{"formula": "C12H10P2Te2", "sg": "No. 1", "xc": "r2SCAN+D3(BJ)", "remark": "doubtful", "electron effective mass [m_e]": 2.39}
{"formula": "XeF2", "sg": "I4/mmm", "xc": "mBEEF", "electron effective mass [m_e]": 1.66}
{"formula": "AlGa2In3P6", "sg": "No. 6", "case": "shear strain of +2.25% between the [010] and [100] directions", "xc": "PBEsol+D3", "electron effective mass [m_e]": 0.10}
{"formula": "GeSi13", "sg": "No. 8", "xc": "r2SCAN", "remark": "doubtful", "electron effective mass [m_e]": 0.26}